Calculations on the (010) surface of La2MgIrO6 in P21/c (ending in half a plane of O over half a plane of O, La, O, MgIr, O, La and 2 O) with r2SCAN yield a shift of the outer O atoms toward the vacuum, relative to the slab midplane of -0.17 Å. Calculations on the (001) surface of DyRu2SiC in Cmcm (ending in half a plane of DySi over Ru) with r2SCAN yield an azimuthally averaged tensile surface stress of 1.6 N/m. With HSE06, we obtain for a vacancy on the Si sublattice adjacent to As on the Si site in zincblende SiGe (ordered alloy phase) (remark: As_Si–v_Si(-3) can rearrange into a lower defect; shallow levels aren't counted) a lowest stable charge state q_min of -3 e. With HSE06, we obtain for the (110) surface of monoclinic Al2Cu2SeS3 in No. 5 (S-terminated, with Al beneath, from the bulk band edges) a VBM depth below vacuum of 6.2 eV.